Crystal, Symmetry, System, Functional, Remark, Result
cubic Sc₂O₃, -, "complex of a F atom occupying an O lattice site and a F atom occupying an O lattice site, ground-state configuration in each charge state", DD-r²SCAN, not checked against measurements, lowest principal value of the elastic dipole (positive if it expands the crystal) (charge 0) 3.4 eV; middle principal value of the elastic dipole (positive if it expands the crystal) (charge 0) 4.8 eV; highest principal value of the elastic dipole (positive if it expands the crystal) (charge 0) 9.5 eV
bixbyite In₂O₃, "Ia-3, No. 206", "complex of a Ge atom occupying an In lattice site and a N atom occupying an O lattice site, ground-state configuration in each charge state", HSE, not checked against measurements, lowest principal value of the elastic dipole (positive if it expands the crystal) (charge 0) -10.7 eV; middle principal value of the elastic dipole (positive if it expands the crystal) (charge 0) -10.3 eV; highest principal value of the elastic dipole (positive if it expands the crystal) (charge 0) -7.3 eV
cubic CaF₂, -, "S interstitial, lowest-energy structure on the migration pathway", r²SCAN, a rival form or path lies close; not checked against measurements, "lowest principal value of the elastic dipole (positive if it expands the crystal) (charge +2, Fermi level at the valence band top) 15.8 eV; middle principal value of the elastic dipole (positive if it expands the crystal) (charge +2, Fermi level at the valence band top) 15.8 eV; highest principal value of the elastic dipole (positive if it expands the crystal) (charge +2, Fermi level at the valence band top) 16.6 eV"
alpha-quartz GeO₂, "P3₁21, No. 152", "Br interstitial, lowest-energy structure on the migration pathway", GGA-PBEsol, not checked against measurements, "lowest principal value of the elastic dipole (positive if it expands the crystal) (charge +1, Fermi level at the valence band top) 4.7 eV; middle principal value of the elastic dipole (positive if it expands the crystal) (charge +1, Fermi level at the valence band top) 5.0 eV; highest principal value of the elastic dipole (positive if it expands the crystal) (charge +1, Fermi level at the valence band top) 8.1 eV"